Computed values

HSE06 predicts that GaBP2 in R3m, rhombohedral (+3% equibiaxial strain in (0001), other strain components zero) has a calculated lowest direct band-gap energy E_dir of 1.791 eV.

HSE06 predicts that InGa5P3As3 in P3m1, trigonal has a calculated lowest direct band-gap energy E_dir of 1.116 eV.

PBEsol predicts that ScLiSSe in R3m, rhombohedral has a calculated lowest direct band-gap energy E_dir of 2.018 eV.

HSE12 predicts that AlBP2 in P3m1, trigonal (3 GPa) has a calculated lowest direct band-gap energy E_dir of 2.493 eV.

TASK predicts that Sr2Bi2O7 in Imma, orthorhombic (-1% isotropic strain within the (010) plane) has a calculated lowest direct band-gap energy E_dir of 1.632 eV.

HISS gives SrBi2O4 in C2/m a calculated lowest direct band-gap energy E_dir of 3.297 eV.

HISS+SOC gives Zn3PBrI2 in Pm, monoclinic a calculated lowest direct band-gap energy E_dir of 3.249 eV.

optB88-vdW gives ordered Zn0.5Cd0.5AlCl4 in P1, triclinic a calculated lowest direct band-gap energy E_dir of 3.334 eV.